formula & space group & theory & result \\
\hline
ZnMnP2O7 & P-1 & r²SCAN+U & Néel point 4.9 K; magnetic ordering temperature in the mean-field approximation 10 K; Weiss temperature -4.3 K; magnon bandwidth 1.3 meV; maximum spin-wave velocity 0.51 km/s; smallest spin wave velocity 0.11 km/s \\
AgLaCaSe$_{3}$ & #63 & r²SCAN+rVV10 shifted to the HSE06 gap & refractive index in the long-wavelength limit 2.62; electronic dielectric constant 6.85; index of refraction n for 589 nm light 2.86; double refraction at long wavelengths 0.048; Δn(589 nm) 0.072; E$_{onset}$ (direct absorption, α = 1/μm) 2.59 eV \\
Ba2Pb3O8 & C2/m & DFT (r2SCAN) & electron effective mass along the b axis 0.36 m0; effective electron mass at 6° to the c direction 0.44 m0; effective mass of conduction electrons along a direction inclined 6° to the reciprocal lattice vector a* 0.51 m0 \\
Al$_{16}$Ir$_{7}$Ti$_{6}$ & #225 & DFT (r2SCAN) & Drude plasma frequency 2.48 eV; Fermi-surface rms average of v$_{F}$ 2.49 ×10⁵ m/s; ρλ 21.5 ×10⁻¹⁶ Ω m² \\